First-principles data

| formula | symmetry | case | theory | result |
|---|---|---|---|---|
| ThSe$_2$Cl$_2$ | C2/m | S$_{\mathrm{Cl}}$ center, site fraction 1/12 | r²SCAN+D3(BJ) | a 6.941 Å; b-axis lattice constant 13.51 Å; lattice parameter c 6.828 Å; average distance from the dopant site to its 2 nearest neighbors 2.638 Å; change in average atomic volume -0.618 % |
| Sr$_3$Ag$_3$Zn$_8$ | C2/m | Ga$_{\mathrm{Zn}}$ center (5-fold site), site fraction 1/16 | r2SCAN | a 14.29 Å; b-axis lattice constant 9.389 Å; lattice parameter c 4.500 Å; average distance from the dopant site to its 5 nearest neighbors 2.686 Å; change in average atomic volume 0.057 % |
| LaRh2Si2N | I4/mmm | - | r2SCAN | a 4.029 Å; lattice parameter c 11.72 Å; density 7.242 g/cm3; mean nearest-neighbour (NN) spacing 2.121 Å; closest atom–atom distance 1.728 Å |
| Co2FeSi | Fm-3m | Ni substituting for Si, 1 in 8 | r2SCAN | a 5.585 Å; average distance from the dopant site to its 8 nearest neighbors 2.462 Å; change in average atomic volume -0.752 % |
| Ta$_2$Nb$_4$CN$_5$ | P$\bar{6}$m2 | O$_{\mathrm{N}}$ center (site 1 of 3), site fraction 1/20 | r2SCAN | a 2.963 Å; lattice parameter c 17.27 Å; average distance from the dopant site to its 6 nearest neighbors 2.269 Å; change in average atomic volume 0.086 % |
| L12 TiPd$_3$ | - | Ag$_{\mathrm{Pd}}$ center, site fraction 1/24 | r2SCAN | a 3.900 Å; average distance from the dopant site to its 12 nearest neighbors 2.784 Å; change in average atomic volume 0.571 % |
| niobium monosulfide (NbS) | P3m1 | Pd$_{\mathrm{Nb}}$ center, site fraction 1/18 | r2SCAN | a 3.311 Å; lattice parameter c 3.319 Å; average distance from the dopant site to its 6 nearest neighbors 2.579 Å; change in average atomic volume 0.801 % |
| Ag$_2$AlTe$_3$ | Cc | - | PBEsol | a 7.621 Å; b-axis lattice constant 13.27 Å; lattice parameter c 7.503 Å |
| In5Al3P7As | R3m | - | r2SCAN | a 4.076 Å; lattice parameter c 80.16 Å |
| MnPd14Cu | P4/mmm | - | r2SCAN | a 5.493 Å; lattice parameter c 7.806 Å |
| ZrSn$_3$S$_8$ | P3m1 | As$_{\mathrm{S}}$ center (site 4 of 8), site fraction 1/24 | r²SCAN+D3(BJ) | a 3.664 Å; lattice parameter c 23.87 Å; average distance from the dopant site to its 3 nearest neighbors 2.712 Å; change in average atomic volume 0.461 % |
| V$_2$WSi$_6$ | C222 | - | r2SCAN | a 4.580 Å; b-axis lattice constant 7.906 Å; lattice parameter c 6.367 Å |
| 2H-tungsten ditelluride | - | Cl$_{\mathrm{Te}}$ center, site fraction 1/16 | r²SCAN+rVV10 | a 3.509 Å; lattice parameter c 14.27 Å; average distance from the dopant site to its 3 nearest neighbors 2.494 Å; change in average atomic volume -1.261 % |
| Sc10Sb3Te3 | P-62m | Lu substituting for Sc (next to 3 Sb, 2 Sc and 3 Te), 1 in 20 | r2SCAN | a 8.505 Å; lattice parameter c 5.859 Å; average distance from the dopant site to its 8 nearest neighbors 3.027 Å; change in average atomic volume 0.693 % |
| tungsten diphosphide (WP$_2$) | C2/m | N$_{\mathrm{P}}$ center (6-fold site), site fraction 1/24 | r2SCAN | a 8.431 Å; b-axis lattice constant 3.183 Å; lattice parameter c 7.440 Å; average distance from the dopant site to its 6 nearest neighbors 2.410 Å; change in average atomic volume -1.644 % |
| FrCrSe$_2$ | R3m | - | r2SCAN | a 3.914 Å; lattice parameter c 24.65 Å |